Computed values

[r2SCAN+rVV10] EtOH adsorbed on hydroxylated monoclinic ZrO2(001), with 7.5 bridging OH per nm², molecular adsorbate, areal density 0.93 nm⁻²: shortest O_ads–Zr_surf bond distance = 2.40 Å, shortest H···acceptor distance in an O-H···O hydrogen bond from the adsorbate = 1.91 Å, largest change in O–H bond distance upon adsorption = 0.024 Å, largest change in C–O bond distance upon adsorption = 0.019 Å